Calculated properties

- Bi2WO6 (space group Pca21), Sn on Bi's site, site 4a at 0.02 0.08 0, in the growth that favours it most: r²SCAN with HSE06 band edges defect formation energy at the valence band maximum (q = +1) -1.08 eV, defect formation energy at the valence band maximum (q = 0) 1.43 eV, defect formation energy at the valence band maximum (q = -1) 3.65 eV
- Gd2S3-type Y₂O₃ (space group Pnma, #62), point defect Oᵢ: DD-RSH-CAM (remark: further charges may be stable) ε(0/2−) − E_v 2.41 eV, E_c − ε(0/2−) 2.97 eV